Calculated properties

[DFT-r2SCAN] rhombohedral Ca3TaNb3N8 [No. 166]: nearest-neighbour bond length d(Ta–N) = 2.10 Å, nearest-neighbour bond length d(Nb–N) = 2.14 Å, nearest-neighbour bond length d(Ca–N) = 2.41 Å
[r2SCAN+rVV10] orthorhombic La3GeTe2 [No. 71]: nearest-neighbour bond length d(La–Ge) = 3.06 Å, nearest-neighbour bond length d(La–Te) = 3.21 Å
[DFT-r2SCAN] rhombohedral Ba7Nb6O21 [No. 166]: nearest-neighbour bond length d(Nb–O) = 1.85 Å, nearest-neighbour bond length d(Ba–O) = 2.69 Å
[r2SCAN+rVV10] monoclinic C5H5CuIN3O [No. 15]: nearest-neighbour bond length d(N–H) = 1.02 Å, nearest-neighbour bond length d(C–H) = 1.08 Å, nearest-neighbour bond length d(C–O) = 1.24 Å, nearest-neighbour bond length d(C–N) = 1.33 Å, nearest-neighbour bond length d(Cu–N) = 2.00 Å, nearest-neighbour bond length d(Cu–I) = 2.60 Å
[r2SCAN+U+rVV10] Pb2Cu10O4(SeO3)4Cl7 [Cm]: nearest-neighbour bond length d(Se–O) = 1.69 Å, nearest-neighbour bond length d(Cu–O) = 1.87 Å, nearest-neighbour bond length d(Cu–Cl) = 2.11 Å, nearest-neighbour bond length d(Pb–O) = 2.38 Å
[r2SCAN+rVV10] monoclinic CuZrTe2 [No. 11]: nearest-neighbour bond length d(Cu–Te) = 2.59 Å, nearest-neighbour bond length d(Zr–Te) = 2.88 Å
[r2SCAN+U] monoclinic Mg3Mn2Si4O14 [No. 15]: nearest-neighbour bond length d(Si–O) = 1.60 Å, nearest-neighbour bond length d(Mn–O) = 1.86 Å, nearest-neighbour bond length d(Mg–O) = 1.99 Å
[DFT-r2SCAN] hexagonal TiV3S8 [No. 186]: nearest-neighbour bond length d(V–S) = 2.32 Å, nearest-neighbour bond length d(Ti–S) = 2.34 Å
[DFT-r2SCAN] orthorhombic Pd14PtTe [No. 38]: d_NN(Pd–Pd) = 2.77 Å, nearest-neighbour bond length d(Pd–Te) = 2.77 Å, nearest-neighbour bond length d(Pd–Pt) = 2.78 Å
[DFT-r2SCAN] trigonal Cu10ZnAl6 [No. 162]: nearest-neighbour bond length d(Cu–Al) = 2.47 Å, d_NN(Cu–Cu) = 2.52 Å, nearest-neighbour bond length d(Zn–Al) = 2.65 Å
[DFT-r2SCAN] Ru2ZrGe [Fm-3m]: nearest-neighbour bond length d(Ru–Ge) = 2.70 Å, nearest-neighbour bond length d(Ru–Zr) = 2.70 Å
[r2SCAN+U+rVV10] monoclinic Na3Fe2Br8 [No. 12]: nearest-neighbour bond length d(Fe–Br) = 2.40 Å, nearest-neighbour bond length d(Na–Br) = 2.90 Å
[DFT-r2SCAN] orthorhombic Nb2PdIn [No. 51]: d_NN(Nb–Nb) = 2.80 Å, nearest-neighbour bond length d(Pd–In) = 2.81 Å
[DFT-r2SCAN] orthorhombic Sc4GaAlO [No. 63]: nearest-neighbour bond length d(Sc–O) = 2.12 Å, nearest-neighbour bond length d(Sc–Ga) = 2.90 Å, nearest-neighbour bond length d(Sc–Al) = 2.93 Å
[DFT-r2SCAN] tetragonal Sc2BiO [No. 129]: nearest-neighbour bond length d(Sc–O) = 2.17 Å, nearest-neighbour bond length d(Sc–Bi) = 2.99 Å
[r2SCAN+rVV10] triclinic NSe2 [No. 1]: d_NN(N–N) = 1.09 Å, d_NN(Se–Se) = 2.31 Å
[DFT-r2SCAN] ScFe22B6 [Fm-3m]: nearest-neighbour bond length d(Fe–B) = 2.14 Å, d_NN(Fe–Fe) = 2.28 Å, nearest-neighbour bond length d(Sc–Fe) = 2.65 Å
[DFT-r2SCAN] orthorhombic CeAmS3 [No. 62]: nearest-neighbour bond length d(Am–S) = 2.81 Å, nearest-neighbour bond length d(Ce–S) = 2.83 Å
[DFT-r2SCAN] Mg2Pd6BAs [P-1]: nearest-neighbour bond length d(Pd–B) = 2.05 Å, nearest-neighbour bond length d(Pd–As) = 2.41 Å, nearest-neighbour bond length d(Mg–Pd) = 2.69 Å
[DFT-r2SCAN] monoclinic In6Ga2Sn [No. 12]: nearest-neighbour bond length d(In–Ga) = 3.01 Å, nearest-neighbour bond length d(Ga–Sn) = 3.05 Å
[DFT-r2SCAN] monoclinic Sc4Ga5Si2 [No. 10]: d_NN(Si–Si) = 2.29 Å, nearest-neighbour bond length d(Ga–Si) = 2.42 Å, d_NN(Ga–Ga) = 2.59 Å, nearest-neighbour bond length d(Sc–Si) = 2.77 Å
[DFT-r2SCAN] orthorhombic Nb6Mo5Ir [No. 71]: nearest-neighbour bond length d(Nb–Mo) = 2.77 Å, nearest-neighbour bond length d(Nb–Ir) = 2.79 Å
[DFT-r2SCAN] orthorhombic Ta6VMn5 [No. 65]: nearest-neighbour bond length d(Ta–Mn) = 2.62 Å, nearest-neighbour bond length d(Ta–V) = 2.67 Å
[DFT-r2SCAN] tetragonal Zr5Fe4Pd [No. 123]: nearest-neighbour bond length d(Zr–Fe) = 2.74 Å, nearest-neighbour bond length d(Zr–Pd) = 2.90 Å
[DFT-r2SCAN] niter (KNO3): nearest-neighbour bond length d(N–O) = 1.25 Å, nearest-neighbour bond length d(K–O) = 2.81 Å
[DFT-r2SCAN] orthorhombic Sc4RhTe [No. 62]: nearest-neighbour bond length d(Sc–Rh) = 2.68 Å, nearest-neighbour bond length d(Sc–Te) = 2.98 Å
[DFT-r2SCAN] triclinic SrUO2(SeO3)2 [No. 2]: nearest-neighbour bond length d(Se–O) = 1.67 Å, nearest-neighbour bond length d(U–O) = 1.78 Å, nearest-neighbour bond length d(Sr–O) = 2.45 Å
[DFT-r2SCAN] monoclinic Zr2AgGa2 [No. 12]: d_NN(Ga–Ga) = 2.44 Å, nearest-neighbour bond length d(Ag–Ga) = 2.50 Å, nearest-neighbour bond length d(Zr–Ga) = 2.80 Å
[DFT-r2SCAN] Chevrel phase ErMo6S8: nearest-neighbour bond length d(Mo–S) = 2.41 Å, nearest-neighbour bond length d(Er–S) = 2.67 Å
[r2SCAN+rVV10] Cs2PdBrCl3 [Amm2]: nearest-neighbour bond length d(Pd–Cl) = 2.32 Å, nearest-neighbour bond length d(Pd–Br) = 2.45 Å, nearest-neighbour bond length d(Cs–Cl) = 3.49 Å
[DFT-r2SCAN] monoclinic YZnAl [No. 12]: nearest-neighbour bond length d(Zn–Al) = 2.58 Å, nearest-neighbour bond length d(Y–Zn) = 3.04 Å
[DFT-r2SCAN] orthorhombic MgPd2Ga [No. 63]: nearest-neighbour bond length d(Pd–Ga) = 2.65 Å, nearest-neighbour bond length d(Mg–Pd) = 2.68 Å